Relaxed structures from a DFT study of CH3NH2 adsorbed on Pt(111)

They can include metastable forms and reference structures, such as a clean host or a free molecule. Learned potentials proposed many of the starting structures, and made any amorphous part.

A slab (CH5NPt76), relaxed in rev-vdW-DF2 with the first 38 atoms held:
83
Lattice="12.1874 0 0 -6.0937 10.5546 0 0 0 25" pbc="T T F"
Pt 0 0 6
Pt 4.811 0.555 6
Pt 9.622 1.111 6
Pt 2.245 1.667 6
Pt 7.056 2.222 6
Pt -0.321 2.777 6
Pt 4.49 3.333 6
Pt 9.301 3.889 6
Pt 1.924 4.444 6
Pt 6.735 5 6
Pt -0.641 5.555 6
Pt 4.169 6.111 6
Pt -3.207 6.666 6
Pt 1.604 7.222 6
Pt 6.414 7.777 6
Pt -0.962 8.333 6
Pt 3.849 8.888 6
Pt -3.528 9.444 6
Pt 1.283 9.999 6
Pt 3.207 0.37 8.283
Pt 8.018 0.926 8.283
Pt 0.641 1.481 8.283
Pt 5.452 2.037 8.283
Pt 10.263 2.592 8.283
Pt 2.886 3.148 8.283
Pt 7.697 3.703 8.283
Pt 0.321 4.259 8.283
Pt 5.132 4.814 8.283
Pt -2.245 5.37 8.283
Pt 2.566 5.925 8.283
Pt 7.377 6.481 8.283
Pt 0 7.036 8.283
Pt 4.811 7.592 8.283
Pt -2.566 8.147 8.283
Pt 2.245 8.703 8.283
Pt -5.132 9.258 8.283
Pt -0.321 9.814 8.283
Pt 4.49 10.369 8.283
Pt 1.611 0.183 10.54
Pt 6.416 0.739 10.536
Pt 11.23 1.292 10.544
Pt 3.853 1.851 10.543
Pt 8.663 2.406 10.543
Pt 1.287 2.961 10.537
Pt 6.097 3.518 10.542
Pt -1.275 4.069 10.535
Pt 3.532 4.627 10.542
Pt 8.346 5.184 10.542
Pt 5.778 6.298 10.534
Pt -1.596 6.849 10.543
Pt -4.16 7.961 10.542
Pt 5.458 9.069 10.534
Pt -1.916 9.628 10.535
Pt 2.89 10.185 10.542
Pt 0.973 5.749 10.571
Pt 3.193 7.404 10.584
Pt 0.655 8.507 10.574
Pt 0.021 0.01 12.837
Pt 4.823 0.565 12.838
Pt 9.637 1.126 12.841
Pt 2.258 1.669 12.837
Pt 7.069 2.236 12.837
Pt -0.308 2.785 12.837
Pt 4.506 3.336 12.841
Pt 9.311 3.897 12.835
Pt 1.944 4.425 12.832
Pt 6.755 5.006 12.836
Pt -0.649 5.546 12.827
Pt 4.213 6.102 12.826
Pt -3.197 6.675 12.84
Pt 6.432 7.785 12.836
Pt -0.975 8.351 12.829
Pt 3.886 8.922 12.823
Pt -3.518 9.455 12.837
Pt 1.294 10.038 12.832
Pt 1.627 7.233 12.944
N 1.475 7.209 15.062
H 1.012 6.317 15.274
H 0.804 7.956 15.277
H 3.407 6.555 15.61
H 3.182 8.324 15.61
C 2.712 7.365 15.865
H 2.472 7.335 16.939

A slab (CH5NPt76), relaxed in rev-vdW-DF2 with the first 38 atoms held:
83
Lattice="12.1874 0 0 -6.0937 10.5546 0 0 0 25" pbc="T T F"
Pt 0 0 6
Pt 4.811 0.555 6
Pt 9.622 1.111 6
Pt 2.245 1.667 6
Pt 7.056 2.222 6
Pt -0.321 2.777 6
Pt 4.49 3.333 6
Pt 9.301 3.889 6
Pt 1.924 4.444 6
Pt 6.735 5 6
Pt -0.641 5.555 6
Pt 4.169 6.111 6
Pt -3.207 6.666 6
Pt 1.604 7.222 6
Pt 6.414 7.777 6
Pt -0.962 8.333 6
Pt 3.849 8.888 6
Pt -3.528 9.444 6
Pt 1.283 9.999 6
Pt 3.207 0.37 8.283
Pt 8.018 0.926 8.283
Pt 0.641 1.481 8.283
Pt 5.452 2.037 8.283
Pt 10.263 2.592 8.283
Pt 2.886 3.148 8.283
Pt 7.697 3.703 8.283
Pt 0.321 4.259 8.283
Pt 5.132 4.814 8.283
Pt -2.245 5.37 8.283
Pt 2.566 5.925 8.283
Pt 7.377 6.481 8.283
Pt 0 7.036 8.283
Pt 4.811 7.592 8.283
Pt -2.566 8.147 8.283
Pt 2.245 8.703 8.283
Pt -5.132 9.258 8.283
Pt -0.321 9.814 8.283
Pt 4.49 10.369 8.283
Pt 1.607 0.183 10.536
Pt 6.416 0.742 10.543
Pt 11.227 1.296 10.542
Pt 8.662 2.411 10.534
Pt 1.286 2.961 10.543
Pt -1.278 4.074 10.542
Pt 8.342 5.183 10.537
Pt 0.968 5.74 10.535
Pt 5.776 6.297 10.542
Pt -1.601 6.852 10.54
Pt 3.206 7.405 10.533
Pt -4.168 7.961 10.544
Pt 0.642 8.52 10.543
Pt 5.453 9.073 10.543
Pt -1.925 9.629 10.535
Pt 2.886 10.186 10.541
Pt 3.856 1.862 10.571
Pt 6.084 3.518 10.575
Pt 3.544 4.612 10.584
Pt 0.001 0.013 12.835
Pt 4.822 0.538 12.828
Pt 9.631 1.122 12.836
Pt 2.23 1.663 12.83
Pt 7.087 2.221 12.829
Pt -0.321 2.79 12.841
Pt 9.309 3.9 12.838
Pt 1.898 4.466 12.829
Pt 6.76 5.031 12.83
Pt -0.642 5.572 12.837
Pt 4.173 6.16 12.825
Pt -3.197 6.679 12.837
Pt 1.607 7.236 12.837
Pt 6.423 7.795 12.841
Pt -0.958 8.34 12.837
Pt 3.853 8.909 12.836
Pt -3.523 9.454 12.838
Pt 1.29 10.008 12.84
Pt 4.488 3.356 12.945
N 4.564 3.219 15.062
H 4.143 2.306 15.273
H 5.565 3.147 15.277
H 2.86 4.338 15.612
H 4.391 5.251 15.609
C 3.927 4.29 15.865
H 4.053 4.083 16.939
